First-principles data

* MgSb2O4 in P42/mbc: Boltzmann equation in r²SCAN proportion of κL due to wave-like phonon tunnelling at room temperature (Boltzmann equation, r2SCAN) 6.61 %, max-to-min anisotropy ratio of the phonon thermal conductivity at room temperature from r²SCAN BTE calculations 1.73, r2SCAN BTE phonon thermal conductivity κph in the direction of poorest heat conduction at room temperature 3.63 W/(m·K), mean relative phonon linewidth at room temperature (BTE, r2SCAN) 1.69 %, average lattice thermal conductivity at room temperature from the Boltzmann transport equation with r2SCAN 4.51 W/(m·K), average lattice thermal conductivity at room temperature for a grain size of 20 nm (r2SCAN) 2.21 W/(m·K)
* monoclinic SbO5P in C2/c, No. 15: Boltzmann equation in r²SCAN proportion of κL due to wave-like phonon tunnelling at room temperature (Boltzmann equation, r2SCAN) 3.99 %, max-to-min anisotropy ratio of the phonon thermal conductivity at room temperature from r²SCAN BTE calculations 1.88, r2SCAN BTE phonon thermal conductivity κph in the direction of poorest heat conduction at room temperature 4.77 W/(m·K), mean relative phonon linewidth at room temperature (BTE, r2SCAN) 1.79 %, average κL (r2SCAN, 300 K) 6.53 W/(m·K)
* orthorhombic K3PS4 in Pnma, No. 62: Boltzmann equation in r²SCAN proportion of κL due to wave-like phonon tunnelling at room temperature (Boltzmann equation, r2SCAN) 46.56 %, max-to-min anisotropy ratio of the phonon thermal conductivity at room temperature from r²SCAN BTE calculations 1.49, r2SCAN BTE phonon thermal conductivity κph in the direction of poorest heat conduction at room temperature 0.40 W/(m·K), mean relative phonon linewidth at room temperature (BTE, r2SCAN) 5.98 %, average κL (r2SCAN, 300 K) 0.499 W/(m·K)
* monoclinic GaInAg2Te2Se2 in C2, No. 5: Boltzmann equation in r²SCAN+rVV10 proportion of κL due to wave-like phonon tunnelling at room temperature (Boltzmann equation, r2SCAN) 19.36 %, lattice thermal conductivity anisotropy κ_max/κ_min at room temperature (dispersion-corrected r2SCAN) 1.4, smallest principal value of the lattice thermal conductivity tensor at room temperature from r²SCAN with van der Waals interactions 0.48 W/(m·K), mean relative phonon linewidth at room temperature (dispersion-corrected r2SCAN) 6.5 %, average lattice thermal conductivity at room temperature from the Boltzmann transport equation with r2SCAN 0.57 W/(m·K)